Pd5SnAs [P4/mmm] / r2SCAN meta-GGA / Pd 4d orbital occupancy per atom: 9.3 / Pd 4d-band center vs. EF (occupied states): -3.39 eV / Sn 5s orbital occupancy per atom: 1.4 / Sn 5s-band center vs. EF (occupied states): -8.21 eV / Sn 5p orbital occupancy per atom: 2.5 / Sn 5p-band center vs. EF (occupied states): -4.35 eV
chromium(III) nitride [Cmcm] / HSE06 hybrid DFT / calculated energy gap: 2.46 eV
Sr2ScRhO5 [Cmc21] / r²SCAN shifted to the HSE06 gap / static index of refraction (electronic only): 2.13 / optical permittivity ε_opt: 4.56 / index of refraction at 589 nm: 2.21 / double refraction at long wavelengths: 0.199 / birefringence value (Δn) at λ = 589 nm: 0.246 / Abbe number: 18
H1 O6 Os1 Pb2 [Cm] / r2SCAN meta-GGA / closest O–H contact distance: 0.98 Å / closest Os–O contact distance: 1.74 Å / closest Pb–O contact distance: 2.45 Å
Au1 Ga2 Ni2 [P4/mbm] / r2SCAN meta-GGA / density of states at the Fermi energy including spin-orbit interaction: 0.40 per eV per atom
Ag1 Hf5 Sn3 [P63/mcm], Mössbauer signal from 119Sn nuclei / r2SCAN meta-GGA / tin isomer shift referenced to SnO2 or CaSnO3: 1.61 mm/s / Sn quadrupole splitting: -0.41 mm/s / Vzz(Sn): 4.86 ×10²¹ V/m² / electric field gradient asymmetry η at the tin nucleus: 0.41
Zr5Mn4Al [Pmmm] / r2SCAN meta-GGA / volume: 18.9 Å³/atom
Br8 Mn1 Pb3 [C222] / r²SCAN+U+rVV10 / closest Mn–Br contact distance: 2.70 Å / closest Pb–Br contact distance: 2.97 Å
La2In8Sn [P4/mmm] / r2SCAN meta-GGA / Vzz(La): 2.92 ×10²¹ V/m² / electric field gradient asymmetry η at the lanthanum nucleus: 0.00 / absolute value of eQV_zz/h at the lanthanum nucleus: 14.6 MHz / La NQR frequency ν_NQR (highest line): 3.12 MHz / Vzz(Sn): 10.1 ×10²¹ V/m² / electric field gradient asymmetry η at the tin nucleus: 0.00
Br1 F4 N1 O2 [Pnma] / r²SCAN+rVV10 / ΔE(VB1–VB2): 0.00 eV
Cl6 K1 Mn1 Tl2 [P-1] / r²SCAN+U+rVV10 / Vzz(Mn): -3.22 ×10²¹ V/m² / electric field gradient asymmetry η at the manganese nucleus: 0.10 / absolute value of eQV_zz/h at the manganese nucleus: 25.7 MHz / Mn NQR frequency ν_NQR (highest line): 7.69 MHz
Hf3Au2Al4 [C2/m] / r2SCAN meta-GGA / ratio of absorption cross-section to particle volume for a small sphere suspended in water at wavelengths of 400 to 700 nm: 14 μm²/μm³ / ratio of absorption cross-section to particle volume for a small sphere suspended in water at wavelengths of 700 to 1350 nm: 5.0 μm²/μm³
Fe4 Ni7 Pd1 [P-1] / r2SCAN meta-GGA / E_f: -0.05 eV atom⁻¹
Ga1 O8 Rb1 Se2 [C2/m] / r2SCAN meta-GGA / Se 4p orbital occupancy per atom: 1.4 / band center ε_4p − E_VBM of occupied Se states: -5.34 eV / O 2p orbital occupancy per atom: 4.9 / band center ε_2p − E_VBM of occupied O states: -2.21 eV
Br6 Cd1 Rb2 Tl1 [P21/c] / r²SCAN+rVV10 / average net Bader charge per Rb atom: 0.86 e / average net Bader charge per Tl atom: 0.89 e / average net Bader charge per Cd atom: 1.06 e / average net Bader charge per Br atom: -0.61 e
C14H28N2O12Zn [P-1] / r²SCAN+rVV10 / me* at 18° from [01−1]: 12 m0 / me* at 10° from [011]: 35 m0
Al2 Co1 Se4 [R-3m] / r²SCAN+rVV10 / maximum sphere-projected spin moment: 2.42 μB
Ba1 Ge4 Sr2 [Immm] / r2SCAN meta-GGA / K0: 43 GPa
KEuGe2O6 [C2/c] / HSE06 hybrid DFT / calculated energy gap: 3.29 eV
CaRh2Zn3 [P6/mmm] / r2SCAN meta-GGA / hyperbolic bandwidth: 0.00 eV / avg. Im ε_inter for λ from 800 to 2500 nm: 31
Ba1 Se8 Zr4 [R-3m] / r²SCAN+rVV10 / DOS at the Fermi level: 0.36 per eV per atom
Al1 F2 Na5 O8 P2 [P-3] / r²SCAN with spin–orbit coupling / bandgap (r2SCAN, SOC included): 5.56 eV
As1 Ge2 Pd8 [Immm] / r2SCAN meta-GGA / As 4s orbital occupancy per atom: 1.7 / As 4s-band center vs. EF (occupied states): -11.77 eV / As 4p orbital occupancy per atom: 3.3 / As 4p-band center vs. EF (occupied states): -5.00 eV
In1 Ni1 Se3 Zr1 [Cmcm] / HSE06 hybrid DFT / max. abs. magnetic moment per Ni atom (within atomic spheres): 0.91 μB
Ba4 Hf3 Np1 O12 [Im-3m] / r²SCAN+U / volume: 15.3 Å³/atom
Cu7 Ni1 [Fm-3m] / r2SCAN meta-GGA / Ni 3d contribution to N(EF) in states per eV per Ni atom: 0.52 / Cu 3d contribution to N(EF) in states per eV per Cu atom: 0.099
Al1 Pd5 Se1 [P4/mmm] / r2SCAN meta-GGA / bulk resistivity times mean free path along the axis where the product is largest: 18.5 ×10⁻¹⁶ Ω m²
Au1 Li3 [Fm-3m] / r2SCAN meta-GGA / average net Bader charge per Li atom: 0.85 e / average net Bader charge per Au atom: -2.55 e
Hf2 Ti3 Zn3 [Pmmm] / r2SCAN meta-GGA / E_f: -0.15 eV atom⁻¹
Al1 Hf2 Rh5 [Pbam] / r2SCAN meta-GGA / plasma energy ħω_p: 3.15 eV / r.m.s. Fermi speed: 3.24 ×10⁵ m/s / ρλ: 17.5 ×10⁻¹⁶ Ω m² / ωp,min: 2.44 eV / largest intraband plasma frequency: 3.53 eV / best-axis ρλ: 14.4 ×10⁻¹⁶ Ω m²
Ni2 Pt1 [Pnma] / r2SCAN meta-GGA / volume: 12.5 Å³/atom
In2 Mg1 [C2/m] / r2SCAN meta-GGA / ratio of absorption cross-section to particle volume for a small sphere suspended in water at wavelengths of 400 to 700 nm: 3.7 μm²/μm³ / ratio of absorption cross-section to particle volume for a small sphere suspended in water at wavelengths of 700 to 1350 nm: 1.0 μm²/μm³